r2SCAN with HSE06 band edges predicts that La$_\text{Ca}$ in CaAl$_{4}$S$_{7}$ [Pmn2$_{1}$] (in the growth that favours it most) (remark: further charges may be stable) has a formation energy with Fermi level at valence band top (charge +1) of -2.49 eV.